Computed values

Compound & Case & Theory & Remark & Gibbs energy of the reactant complex relative to the separated reactants (25 °C) [kJ/mol] & Gibbs energy of the first intermediate relative to the separated reactants (adduct, 25 °C) [kJ/mol] & Gibbs energy of the second transition state relative to the separated reactants (Si-Ge breaks, 25 °C) [kJ/mol] & Gibbs energy of the second intermediate relative to the separated reactants (with the bond broken and a new group on the center, 25 °C) [kJ/mol] & Gibbs energy of the third transition state relative to the separated reactants (Si-O forms and H transfer, 25 °C) [kJ/mol] & Gibbs energy of the product complex relative to the separated reactants (25 °C) [kJ/mol] \\
\hline
Si–Ge bond cleavage in SiH$_2$(GeH$_3$)-GeH$_3$ (a cluster model of SiGe) by NH$_2$O⁻ in aqueous solution & 3 additional explicit water molecules, 1 M etchant, associative mechanism & LC-ωPBE-D3(BJ)/SMD//B3LYP-D4 & this method missed its lab check & 26.3 & 16.8 & 76.4 & 33.0 & 48.0 & -44.8 \\